First-principles data

formula; space group; system; functional; remark; result
Ni13Ga9; C2/m; -; r²SCAN; -; bulk modulus 175 GPa
tetragonal GeSiO4; I-4; -; HSE06 (on a learned potential's structures, which DFT didn't relax again where its forces were small, with any size correction from that potential's own relaxations, and in HSE06's lattice); -; migration barrier for interstitial Cu along the easiest path, by HSE06 0.193 eV
(103) tetragonal BeIn2Se4 surface; I-4; -; r2SCAN+rVV10; -; surface energy 0.7 J/m²
RbNaTe5; Cm; -; r2SCAN+rVV10; -; "shear modulus 7 GPa; Young's modulus 18 GPa"
monoclinic Pb7AuSn8Te16; Cm; no spin; HSEsol; -; volume 32 Å³ per atom
hexagonal PrAgSn; P63mc; -; r²SCAN; -; formation energy -0.7 eV per atom
perovskite calcium tin oxide; -; -; r2SCAN (on a learned potential's structures, which DFT didn't relax again where its forces were small, with any size correction from that potential's own relaxations); -; migration barrier for interstitial Cu along the easiest path 0.555 eV
(110) orthorhombic FeCo2B surface; Pnma; -; r²SCAN; on (110), next to Co; "barrier to splitting adsorbed H2 in r2SCAN 0.19 eV; transition-state energy for splitting H2 in r2SCAN -0.11 eV"
Nb5W3; R-3m; (11-20) surface; r²SCAN; -; work function 4.6 eV
ThMn2Si2; I4/mmm; double counting: fixed, kelvin: 600; r2SCAN+DMFT at 600 K with a fixed double counting, paramagnetic; -; "paramagnet's gap by DMFT 0.0 eV; paramagnet's largest lasting local moment along one axis by DMFT 2.24 μB; largest instantaneous local moment along one axis by DMFT 2.80 μB"
ZrGaAl2; I4/mmm; -; r²SCAN; -; formation energy -0.5 eV per atom
(130) orthorhombic TaIrZn surface; Cmcm; -; r²SCAN; -; adsorption energy of CO by r2SCAN -1.93 eV
tetragonal LaMg4Cu2; P42/mnm; -; r²SCAN; -; energy of the cheapest swap of two unlike atoms 0.62 eV
Sr5Ge3; I4/mcm; (112) surface; r²SCAN; -; adsorption energy of whole H2 in r2SCAN -0.13 eV
monoclinic Bi4As2S3; C2/m; -; r2SCAN+rVV10; -; formation energy -0.2 eV per atom
(102) monoclinic TaMoS4 surface; Pm; -; r2SCAN+D4; -; surface energy 0.6 J/m²